DFT results

r2SCAN gives NbNiP [Pnma] a net spin moment of 0.00 μ_B/atom. r2SCAN gives orthorhombic LuMoC₂ [Pnma, #62] a K_0 of 214 GPa. G₀W₀@r2SCAN (with r2SCAN's spin-orbit coupling added) gives tetragonal Li₂MgSnTe₄ [I4̄, #82] a calculated direct QP gap (G₀W₀+SOC) of 2.49 eV and a lowest direct bandgap relative to the fundamental bandgap (one-shot GW with spin-orbit interaction) of 0.18 eV. r2SCAN+rVV10 predicts that tetragonal Cu₃In₃Te₄I₄ [P4̄, #81] has a largest principal effective mass of holes of 2.33 m_e, a splitting between the top two valence bands at the VBM of 0.00 eV, a smallest splitting between the lowest and next conduction bands near the conduction band minimum of 0.40 eV, a closest approach in energy of the top valence band to the next lower band around the VBM of 0.00 eV and an electron effective mass averaged in the layer plane of 0.15 m_e. DD-r2SCANH with spin-orbit coupling gives β-Zr₂N₂S a difference between the lowest direct and fundamental band gaps (E_dir − E_g) in DD-r2SCANH of 1.16 eV. r2SCAN gives Cs2SnAs2 [Ibam] a formation enthalpy of -0.58 eV atom⁻¹. r2SCAN gives tetragonal magnesium difluoride (MgF₂) [I4₁/amd, #141] a high-frequency dielectric constant of 1.86, a min. optical phonon freq. of 152 cm^-1, a maximum zone-center phonon frequency with LO-TO splitting of 632 cm^-1 and a Pekar factor 1/ε_∞ − 1/ε_0 of 0.308. Experimentally, MgF2 (rutile, P42/mnm) has an electronic permittivity of 1.9. r2SCAN with independent particles and HSE06's gap, where absorption reaches 1 per μm gives beta-trimagnesium diarsenide [P3̄m1, #164] (remark: by direct transitions alone, 0.58 eV above the indirect gap) an absorption onset (α = 1 μm⁻¹) of 2.12 eV. r2SCAN gives the (101̄0) face of hexagonal WNiP₂ [P6₃/mmc, #194] (spin-unpolarized) a work function of 5.06 eV. LDA against the same mixture gives cubic NbPdZn₂ [Fm3̄m, #225] (compare: mixture) a formation energy with respect to competing phases (LDA) of 226 meV per atom. r2SCAN+rVV10 gives tetragonal BaAg₂As₄ [I4/mmm, #139] a mass per unit volume of 5.99 g/cm³, an energy relative to competing phases of 192 meV per atom, a cohesive energy of 3.24 eV atom⁻¹ and a DOS at E_F of 0.29 per eV per atom. r2SCAN gives trigonal ScZr₂Co₃ [P3̄m1, #164] a maximum atomic magnetic moment μ_max of 1.40 Bohr magnetons, a saturation magnetisation μ_0M_s of 0.26 T, an unsigned degree of spin polarisation at E_F of 57 % and an energy of the lowest non-ferromagnetic order relative to the ferromagnetic state of 85 meV per magnetic atom.